DFT results

compound  space group  functional  remark  energy relative to the R3m phase [meV per atom]
2H-silicon carbide  P6_3mc, #186  optB88-vdW  doubtful: it includes the strain energy of another functional's geometry  6.08